First-principles data

crystal  space group  system  functional  remark  result
the aqueous cleavage of the Si-Cl bond of Si(OSiH3)(OH)2-Cl (a cluster model of SiO2 with leftover Cl) by water  -  3 further explicit waters, in pure water, an alternative to the lowest path found, associative path  ωB97M-V/SMD//B3LYP-D4  this method missed its lab check  ΔG‡(25 °C, largest rise from reactants or any earlier minimum) 40.2 kJ mol⁻¹
copper dialuminide  I4/mcm  freestanding 1.13-nm-thick (110)-oriented thin film, 11 atomic layers, both faces Al-terminated and cut 0.77 Å above the next Cu layer, 300 K, current along [1-1-1]  r2SCAN  not checked against measurements  ballistic conductance per unit width 12.8 G₀/nm; area-specific ballistic conductance G_bal/A 0.879 ×10¹⁵ S/m²; ballistic conductance per area normalized to the bulk value 0.920; conductivity ratio σ/σ_bulk assuming equal, constant relaxation times 0.810
zinc blende Al0.83Sc0.17N with In on 16.7% of the cation sites  -  stress-free, one quasi-random Al32Sc8In8N48 cell  r2SCAN  not checked against measurements  total energy relative to the wurtzite structure 61.2 meV per formula unit
gas-phase reaction ZnCl(NHEt) → ZnCl(NH2) + C2H4  -  -  transition-state theory on ωB97M(2)//PBE0-D3(BJ)  not checked against measurements  log10 k_uni (s⁻¹) in the high-pressure limit at 200 °C -17.7; log10 k_uni (s⁻¹) in the high-pressure limit at 300 °C -12.3; log10 k_uni (s⁻¹) in the high-pressure limit at 400 °C -8.5
single W adatom on the Cu(100) surface whose outermost layer is one-quarter Al  -  -  r2SCAN+rVV10  not checked against measurements; the adatom is metastable, as it's lower once it enters or rearranges the surface; probably depends on the cell's size; functionals disagree on its spin; the added element's arrangement is assumed  adatom–surface atom exchange barrier, Eex 0.321 eV
CH3C(O)NCH adsorbed on Ru(10-15)  -  -  rev-vdW-DF2  -  net atoms-in-molecules (AIM) charge of the adsorbate -0.81 e; ΔΦ_ads at an area of 1.35 nm² per adsorbate -0.43 eV; top harmonic vibrational frequency of the adsorbed species 3064 cm⁻¹
antipolar o-ZrO2 (Pbca) with Ge substituted at 6.25% of the cation sites  -  clamped to the polar phase's (111) plane at 0% biaxial strain, in its own lowest orientation, one quasi-random Zr30Ge2O64 cell  LDA  not checked against measurements  shortest cell edge in the pseudocubic setting 4.982 Å; intermediate axis length of the pseudocubic unit cell 5.026 Å; longest cell edge in the pseudocubic setting 5.205 Å
polar orthorhombic ZrO2 (space group 29) with cation-site Ca at 3.12% and compensating O vacancies on 1.56% of the O sublattice  -  (001) film at -1% biaxial strain, one quasi-random Zr31CaO63 cell, uniform polarization reversal through the tetragonal structure  LDA  the same calculation in r2SCAN+rVV10 missed its lab check; real films switch at far lower fields  intrinsic coercive field for forward switching, from the steepest slope of the energy path 7.1 MV/cm; intrinsic coercive field for backward switching, from the steepest slope of the energy path 6.8 MV/cm
the gas-phase dissociative ionization e⁻ + ZrCpH2 → ZrH2⁺ + Cp + 2 e⁻  -  -  r2SCAN-D4//ωB97X-D3(BJ)  not checked against measurements  thermodynamic threshold energy at 0 K 11.61 eV
reaction MoCl5(AsH3)(g) + e⁻ → MoCl4(AsH3)⁺(g) + Cl⁻(g) + e⁻  -  -  ωB97M-V//ωB97X-D3(BJ)  not checked against measurements  thermodynamic threshold energy at 0 K 6.64 eV
hydroxylated α-Al2O3(0001), with 15.3 bridging OH per nm²  -  reaction O-H* + O-Co(C5H5)* → (O)2Co* + CpH (later ligand exchange; following O-H* + CoCp2 → O-Co(C5H5)* + CpH; the grafted Co is bonded to one O and two OH of the surface), 1.37 nm² cell  transition-state theory on rev-vdW-DF2//r2SCAN+rVV10  r2SCAN+rVV10 missed its lab check on barriers; a spin crossing wasn't calculated; the products lie above the transition state; the reference surface isn't in its lowest form; the surface rearranged as it relaxed  log10(k/s⁻¹) from the start of the reaction path at 100 °C -3.0; log10(k/s⁻¹) from the start of the reaction path at 200 °C 0.2; log10(k/s⁻¹) from the start of the reaction path at 300 °C 2.3; log10(k/s⁻¹) from the start of the reaction path at 400 °C 3.8
reaction Rh(Me-amd)* → Rh* + Me-amd* on Si-terminated MnP-type RhSi(011) (axes b < a < c)  -  Me-amd: N,N'-dimethylacetamidinate  rev-vdW-DF2  -  breaking Rh-N bond distance at the TS 3.16 Å; magnitude of the imaginary frequency at the transition state in the rigid-slab approximation 71 cm⁻¹; net Bader charge on the adsorbate in the activated complex -1.30 e; ZPE correction to the forward barrier -0.01 eV
the gas-phase dissociative ionization e⁻ + InCl2 → InCl + Cl⁺ + 2 e⁻  -  -  B2GP-PLYP-D3(BJ)//ωB97X-D3(BJ)  not checked against measurements  thermodynamic threshold energy at 0 K 14.64 eV
1:1 reaction of aqueous [MoO3(C2H3O2)(OH)]²⁻ with dissolved C2H4O2 yielding [MoO3(C2H3O2)2(H2O)]²⁻  -  ligand, in any protonation state: acetate  ωB97M-V/SMD//B3LYP-D4 with no outer waters  not checked against measurements, and ωB97M-V/SMD's mean absolute error on binding constants is 8.1 log units  log_10 K (25 °C) 1.0; ΔrG° at 25 °C -5.9 kJ mol⁻¹
gaseous SnCl  -  name: tin monochloride  ωB97M-V//ωB97X-D3(BJ)  -  energy change of the cation on relaxation from the neutral geometry -0.08 eV; energy of the optimised anion relative to the vertically formed anion -0.13 eV
3R-moly disulfide  -  Fe substitutional on Mo  HSE06  this method missed its lab check on levels  E_ZPL (electron capture, initial charge 0) 0.91 eV; structural relaxation energy after a defect of charge 0 captures an electron 0.06 eV; PL peak position for radiative electron capture by the 0 charge state 0.84 eV; 300 K emission peak width (FWHM) for capture of a CBM electron by the 0 charge state 0.14 eV
vacuum-separated ZrO2 (100) slab containing 8 cation planes and constructed from the tetragonal structure (space group P42/nmc)  -  indexed on a 3.6 × 3.6 × 5.2 Å cell, with 1 H2O taken up on each face per 37 Å² cell  r2SCAN+rVV10  not checked against measurements  energy of the parent bulk crystal relative to the bulk monoclinic (P21/c) phase 60.9 meV per cation
solid Sc(iPr-guan)3  -  molecular crystal, space group P-1, 2 formula units per primitive cell  rev-vdW-DF2  -  calculated density 1.112 g/cm³; lowest zone-centre optical phonon wavenumber 30 cm⁻¹
single H atom inserted into amorphous Ir45Ta55  -  mean over cells, no tunneling  r2SCAN + harmonic transition-state theory  this method missed its lab check on diffusion barriers; for H in metallic glasses such barriers are mostly above the measured ones; a learned potential made the glass; may be off by several orders of magnitude  base-10 logarithm of the diffusivity in m²/s at 25 °C -23.1; base-10 logarithm of the diffusivity in m²/s at 100 °C -19.8; base-10 logarithm of the diffusivity in m²/s at 400 °C -13.8
gas-phase reaction In(OH)3 → In(OH)2 + OH  -  -  ωB97M-V//PBE0-D3(BJ)  not checked against measurements  bond dissociation enthalpy at 298 K 345.8 kJ mol⁻¹; ΔG (298 K, 1 bar) 300 kJ mol⁻¹; ΔG (500 K, 1 bar) 268 kJ mol⁻¹; ΔG (700 K, 1 bar) 237 kJ mol⁻¹
Al-doped HfO2/SiO2 on Si(001)  -  Si atom (bonded to 3 Si at 2.35 to 2.37 Å; 0.0 Å from the defect's centre; 0.4 Å into the Si from the Si/SiO2 interface at the channel's lower face) at a Si dangling bond (backed by three Si) (charge -1; 0.4 Å into the Si from the Si/SiO2 interface at the channel's lower face) in a stack  HSE06  one small model of the interface  ground-state IAO charge of Si -0.32 e
gaseous MoO(Me-amd)  -  name: (N,N'-dimethylacetamidinato)oxomolybdenum  PBE0-D3(BJ)//ωB97X-D3(BJ)  the doublet is spin-contaminated, so the true gap may differ much  doublet-state electronic energy with respect to the quartet state 0.46 eV
the reaction CNH* → NH* + C* on Si-terminated tetragonal MoSi2(112)  -  -  harmonic transition-state theory on rev-vdW-DF2  this method missed its lab check on barriers; the surface itself rearranges; the barrier may be too low, as DFT didn't follow the whole path  log10 of the backward rate constant in site⁻¹ s⁻¹ at 300 °C and unit coverages 2.4
tBuNH2 adsorbed on hydroxylated anatase TiO2(001), with 4.7 terminal OH per nm²  -  coverage 0.78 per nm², intact  HSE06-D3//r2SCAN+rVV10  not checked against measurements; the real surface's reconstruction is left out; at best metastable, as a reacted form is lower in r2SCAN+rVV10  adsorption energy E_ads (negative = exothermic) -1.24 eV
F_O in amorphous In-Ga-Zn-O (In:Ga:Zn = 2:1:2)  -  charge -1, as a fluoride ion, with two electrons trapped near it, with F bonded to Ga at 1.91 Å, Ga at 2.21 Å, In at 2.32 Å  r2SCAN  a learned potential made the glass; in a larger cell the conduction band may take its electrons  highest harmonic LVM wavenumber of the defect in a rigid host 429 cm⁻¹; Bader charge q_Bader of that F -0.81 e
CH3CH* → CH3* + CH* on Si-terminated NiSi2(111)  -  -  harmonic transition-state theory on optB88-vdW//rev-vdW-DF2  the same calculation in rev-vdW-DF2 missed its lab check on barriers  log10 of the forward rate constant in s⁻¹ at 200 °C -7.9; log10 of the forward rate constant in s⁻¹ at 300 °C -4.2; log10 of the forward rate constant in s⁻¹ at 400 °C -1.5; log10 of the backward rate constant in site⁻¹ s⁻¹ at 300 °C and unit coverages -6.1
bare TiN(100) substrate compared with an amorphous Si3N4 substrate exposing 4.3 NH2 and 4.3 NH sites per nm²  -  initial uptake of (1-ethyl-1,4-cyclohexadiene)(ethylbenzene)ruthenium after the inhibitor butanal (100 Pa; a layer with a one-molecule gap in each cell wherever it stays), precursor at 10 Pa  transition-state theory on r2SCAN+rVV10 (no better than guessing on published processes)  this method missed its lab check on sticking probabilities; first steps on ideal surfaces, not a film's selectivity; one patch of a glass that a learned potential made; the limits are for a further step that takes 1 s or no time; the slab has a lower form; this approach missed its lab check on selectivity; uptake on Si3N4 is rough; uptake on TiN(100) is rough  lower limit of log10(uptake rate on TiN(100) / uptake rate on Si3N4) at 150 °C -15.2; upper limit of log10 of the uptake rate on TiN(100) over that on Si3N4 at 150 °C -12.9
fluorine-doped SnO2 (space group P42/mnm) with 2.08% of the oxygen substituted (1.1×10²¹ dopant atoms/cm³)  -  periodic array of neutral dopants, at the undoped r2SCAN lattice, no spin-orbit coupling  LAK on r2SCAN geometries  not checked against measurements  VBM energy of the doped crystal relative to the pristine VBM, after alignment at the host cores -0.045 eV; VBM spectral weight 97 %; F share of the VB edge 0.1 %; doping-induced conduction band edge shift (aligned at the host cores) -0.107 eV; unfolded spectral weight of the conduction band minimum 99 %; atom-projected weight of F at the conduction band edge EC 0.4 %
HfCuSiAs  P4/nmm  r2SCAN structure  r2SCAN + SOC + Boltzmann transport with a constant mean free path  the same calculation in r2SCAN missed its lab check; a component's sign depends on the scattering that is assumed; so anisotropic that a polycrystal's value can lie far from the mean  weak-field ordinary Hall coefficient at 295 K with the magnetic field along the a axis -8.94 ×10⁻¹⁰ m³/C; RH (ordinary, B → 0, B ∥ c, T = 295 K, negative if electron-like) 0.062 ×10⁻¹⁰ m³/C; orientationally averaged weak-field ordinary Hall coefficient at 295 K -5.94 ×10⁻¹⁰ m³/C
removal of one chlorine atom from an isolated GeCl4(NH3) molecule to leave GeCl3(NH3)  -  -  PBE0-D3(BJ)//ωB97X-D3(BJ)  not checked against measurements  ΔE_diss(0 K) 3.29 eV
2-atom Al cluster on bare W-terminated WC(0001)  -  lowest flat-lying form  r2SCAN+rVV10  -  shortest intracluster Al–Al distance 2.64 Å; nearest-neighbour distance to surface W 2.60 Å; cluster-projected net spin moment, Hirshfeld scheme 0.6 μB; cluster adhesion energy referenced to the unrelaxed gas-phase cluster in its supported shape (positive means bound) 6.17 eV
an extra Ru atom in amorphous silicon oxycarbide with 9% C and no H  -  charge -1, Fermi level at mid-gap, mean over cells' lowest sites  DD-PBE0 on r2SCAN geometries  not checked against measurements; the glass is a bond-switching model  solution energy referenced to the isolated Ru atom -0.40 eV